Computed values

Within r²SCAN+rVV10, amorphous Te62S22Si16 (remark: a learned potential made the glass) is found to have a ρ of 4.434 g/cc, a Young's modulus of elasticity of 16.9 GPa, an average coordination number of 2.41, an average bond length of 2.522 Å and an E_form of -0.138 eV/atom.
amorphous In2O3–GeO2 (57.5 mol% In2O3, 42.5 mol% GeO2) was studied in r2SCAN (remark: a learned potential made the glass), where its static relative permittivity equals 13.6.
amorphous Ta2O5–Y2O3–SiO2 (46.8 mol% Ta2O5, 33.3 mol% Y2O3, 19.8 mol% SiO2) was studied in r²SCAN+rVV10 (remark: a learned potential made the glass), where its ρ equals 6.573 g/cc, its Young's modulus of elasticity equals 105 GPa, its mean cation coordination number equals 5.96, its average bond length equals 2.094 Å and its E_form equals -3.35 eV/atom.
Within r²SCAN with HSE06's shift, amorphous HfO2–SiO2–Nb2O5 (52.6 mol% HfO2, 42.1 mol% SiO2, 5.3 mol% Nb2O5) (remark: a learned potential made the glass) is found to have a calculated Tauc band gap of 4.49 eV and a refractive index at 633 nm of 1.857.
amorphous BaO–HfO2–ZrO2 (50 mol% BaO, 34 mol% HfO2, 16 mol% ZrO2) was studied in r²SCAN with HSE06's shift (remark: a learned potential made the glass), where its calculated Tauc band gap equals 5.19 eV and its refractive index at 633 nm equals 1.940.
Within r2SCAN, amorphous SiO2–Al2O3–B2O3–Na2O (56.1 mol% SiO2, 22.3 mol% Al2O3, 14.4 mol% B2O3, 7.2 mol% Na2O) (remark: a learned potential made the glass) is found to have a static relative permittivity of 4.77.
Within r²SCAN with HSE06's shift, amorphous HfO2–Y2O3–Al2O3–Ta2O5 (75 mol% HfO2, 15 mol% Y2O3, 5.6 mol% Al2O3, 4.4 mol% Ta2O5) (remark: a learned potential made the glass) is found to have a calculated Tauc band gap of 5.28 eV and a refractive index at 633 nm of 2.056.
amorphous B2O3–SiO2–Al2O3–ZnO (28.6 mol% B2O3, 54.4 mol% SiO2, 7.5 mol% Al2O3, 9.5 mol% ZnO) was studied in r²SCAN+rVV10 (remark: a learned potential made the glass), where its ρ equals 2.277 g/cc, its Young's modulus of elasticity equals 47.3 GPa, its mean cation coordination number equals 3.62, its average bond length equals 1.583 Å and its E_form equals -2.73 eV/atom.
amorphous B59Al41 oxide was studied in r2SCAN (remark: a learned potential made the glass), where its static relative permittivity equals 5.38.
amorphous HfO2–Ta2O5–SiO2 (68.2 mol% HfO2, 17.6 mol% Ta2O5, 14.1 mol% SiO2) was studied in r2SCAN (remark: a learned potential made the glass), where its static relative permittivity equals 15.7.
amorphous Si0.88Mg0.12O0.66N0.81 was studied in r²SCAN with HSE06's shift (remark: a learned potential made the glass), where its calculated Tauc band gap equals 4.99 eV and its refractive index at 633 nm equals 1.807.
Within r²SCAN+rVV10, amorphous Se64Si36 (remark: a learned potential made the glass) is found to have a ρ of 3.205 g/cc, a Young's modulus of elasticity of 13.1 GPa, an average coordination number of 2.72, an average bond length of 2.295 Å and an E_form of -0.378 eV/atom.
Within a learned potential, amorphous Si0.83Ta0.17O1.73N0.24 is found to have a ρ of 3.218 g/cc, a number density n of 67.58 atoms/nm³ and a mean cation coordination number of 4.162.
amorphous In2O3–ZnO–Ga2O3–SnO2 (36.4 mol% In2O3, 44.3 mol% ZnO, 6.4 mol% Ga2O3, 12.9 mol% SnO2) was studied in r2SCAN (remark: a learned potential made the glass), where its static relative permittivity equals 14.1.
Within HSE06, amorphous Al50Si38La12 oxynitride with 11% N (remark: a learned potential made the glass) is found to have a calculated gap with tail states of 4.74 eV.
amorphous TiO2–Ga2O3 (75 mol% TiO2, 25 mol% Ga2O3) was studied in r²SCAN+rVV10 (remark: a learned potential made the glass), where its ρ equals 4.408 g/cc, its Young's modulus of elasticity equals 120 GPa, its mean cation coordination number equals 5.27, its average bond length equals 1.926 Å and its E_form equals -2.82 eV/atom.
amorphous Te32As29Ge27Si12 was studied in r²SCAN+rVV10 (remark: a learned potential made the glass), where its ρ equals 4.981 g/cc, its Young's modulus of elasticity equals 31.7 GPa, its average coordination number equals 3.08, its average bond length equals 2.554 Å and its E_form equals 0.0696 eV/atom.
Within r²SCAN with HSE06's shift, amorphous Hf0.82Al0.1Mg0.08O1.73N0.09 (remark: a learned potential made the glass) is found to have a calculated Tauc band gap of 4.59 eV and a refractive index at 633 nm of 2.071.
amorphous Ta70Ti23Si7 oxide was studied in r²SCAN with HSE06's shift (remark: a learned potential made the glass), where its calculated Tauc band gap equals 4.38 eV and its refractive index at 633 nm equals 2.131.
amorphous Co84Nb16 was studied in r2SCAN (remark: a learned potential made the glass), where its ρ equals 8.901 g/cc, its average coordination number equals 12.5, its average bond length equals 2.576 Å and its E_form equals 0.0886 eV/atom.
Within r²SCAN with HSE06's shift, amorphous Si20Te80 (remark: a learned potential made the glass; this method failed a lab check: Tauc gap, between like materials) is found to have a calculated Tauc band gap of 0.891 eV.
Within r²SCAN with HSE06's shift, amorphous SiO1.02N0.65 (remark: a learned potential made the glass) is found to have a calculated Tauc band gap of 5.45 eV and a refractive index at 633 nm of 1.711.
amorphous HfO2–SrO–TiO2 (67 mol% HfO2, 22 mol% SrO, 11 mol% TiO2) was studied in r²SCAN with HSE06's shift (remark: a learned potential made the glass), where its calculated Tauc band gap equals 4.54 eV and its refractive index at 633 nm equals 2.027.
Within r2SCAN, amorphous TiO2–HfO2–Nb2O5 (71.4 mol% TiO2, 20.5 mol% HfO2, 8.1 mol% Nb2O5) (remark: a learned potential made the glass) is found to have a static relative permittivity of 27.9.
amorphous Zr42Hf32Si26 oxide was studied in r²SCAN+rVV10 (remark: a learned potential made the glass), where its ρ equals 5.868 g/cc, its Young's modulus of elasticity equals 115 GPa, its mean cation coordination number equals 5.72, its average bond length equals 2.033 Å and its E_form equals -3.47 eV/atom.
Within r²SCAN with HSE06's shift, amorphous Ta2O5–TeO2 (44.9 mol% Ta2O5, 55.1 mol% TeO2) (remark: a learned potential made the glass) is found to have a calculated Tauc band gap of 4.12 eV and a refractive index at 633 nm of 2.120.
Within r²SCAN+rVV10, amorphous Si67H33 at 1.836 g/cm³ (remark: a learned potential made the glass) is found to have a Young's modulus of elasticity of 57.8 GPa, an average coordination number of 3.99, an average bond length of 2.356 Å, an E_form of 0.184 eV/atom and a p of -0.27 GPa.
amorphous S62Ge38 was studied in r²SCAN with HSE06's shift (remark: a learned potential made the glass), where its refractive index at 1550 nm equals 2.286.
amorphous Hf52Al32Zr16 oxide was studied in r²SCAN+rVV10 (remark: a learned potential made the glass), where its ρ equals 7.107 g/cc, its Young's modulus of elasticity equals 145 GPa, its mean cation coordination number equals 5.82, its average bond length equals 2.035 Å and its E_form equals -3.56 eV/atom.
Within r²SCAN with HSE06's shift, amorphous Ta2O5–ZrO2–La2O3 (31.9 mol% Ta2O5, 51.9 mol% ZrO2, 16.3 mol% La2O3) (remark: a learned potential made the glass) is found to have a calculated Tauc band gap of 4.98 eV and a refractive index at 633 nm of 2.140.
amorphous HfO2–Al2O3–ZrO2 (70.3 mol% HfO2, 9.9 mol% Al2O3, 19.8 mol% ZrO2) was studied in r²SCAN with HSE06's shift (remark: a learned potential made the glass), where its calculated Tauc band gap equals 5.29 eV and its refractive index at 633 nm equals 2.070.
Within r²SCAN+rVV10, amorphous Si94La6 oxide (remark: a learned potential made the glass) is found to have a ρ of 2.410 g/cc, a Young's modulus of elasticity of 63.8 GPa, a mean cation coordination number of 4.06, an average bond length of 1.672 Å and an E_form of -3.01 eV/atom.